Compound & Space group & Case & Functional & Remark & Phonon frequency (below which 50% of the heat is carried) [THz] & Phonon mean free path (below which 50% of the heat is carried) [nm] \\
\hline
3C-SiC & No. 216 & substitutional As impurity at the C site, charge +1, no free-carrier scattering, 1e20 defects/cm³, 300 K, relaxation-time approximation & HSE06 (partly with r²SCAN force constants) + T-matrix and Boltzmann transport & the same calculation in r2SCAN missed its lab check on dopants that give free carriers; the defect's scattering is probably a little low; may not be converged in the phonon mesh & 2.2 & 1700 \\
Al1 N1 & - & substitutional Gd impurity at the Al site, neutral, 1e20 defects/cm³, 300 K, relaxation-time approximation & HSE06 (partly with r²SCAN force constants) + T-matrix and Boltzmann transport & the same calculation in r2SCAN missed its lab check & 6.9 & 47 \\
C & Fd-3m & interstitial Li, charge +1, no free-carrier scattering, 1e20 defects/cm³, 300 K, relaxation-time approximation & r²SCAN + T-matrix and Boltzmann transport & this method missed its lab check on dopants that give free carriers & 9.3 & 870 \\